Computed values

- AsCa2O7V (Cm), +0.5% [100] uniaxial strain: mBEEF atomic volume 15 Å³/atom